DFT results

| compound | method | heat of formation [eV atom⁻¹] | experiment |
|---|---|---|---|
| zinc silicate phase II | DFT-r2SCAN | -2.25 | Zn2SiO4 (willemite, R-3): formation enthalpy = -1636.5 kJ/mol, or -2.423 eV/atom (298 K) |